First-principles data

c-silicon, chromium interstitial complexed with a substitutional gold atom, charge +1, spin 1, about C3v symmetry, nucleus: Au with 4 Si at 2.36 to 2.49 Å and 1 Cr at 2.59 Å, part of the defect, 2.59 Å from the atom with the most spin
functional: r2SCAN on HSE06 geometries
remark: may be spin-contaminated
integrated spin magnetization in the atom's Voronoi volume: -0.273 electrons

HfZrO4 [Pc], N on O's site next to Y on Zr's site, polar orthorhombic phase, Hf and Zr in alternate (001) planes, charge +3, spin 1/2, on the O site with 1 Hf and 2 Zr at a mean 2.11 Å, about C1 symmetry, nucleus: O with 2 Hf at 2.06 to 2.36 Å and 2 Zr at 2.16 to 2.22 Å, 3.5 Å from the atom with the most spin
functional: r2SCAN on HSE06 geometries
integrated spin magnetization in the atom's Voronoi volume: 0.009 electrons

zircon-type hafnium orthosilicate, titanium-on-hafnium substitution complexed with a fluorine-on-oxygen substitution, charge -1, spin 1, about Cs symmetry, nucleus: Ti with 7 O at 2.11 to 2.36 Å, part of the defect and with the most spin
functional: r2SCAN on HSE06 geometries
integrated spin magnetization in the atom's Voronoi volume: 1.691 electrons

monoclinic zirconium dioxide, niobium-on-zirconium substitution complexed with a lanthanum-on-zirconium substitution, charge +1, spin 1/2, about C1 symmetry, nucleus: La with 7 O at 2.31 to 2.43 Å, part of the defect, 4.39 Å from the atom with the most spin
functional: r2SCAN on HSE06 geometries
remark: a lower, rearranged state exists
integrated spin magnetization in the atom's Voronoi volume: 0.024 electrons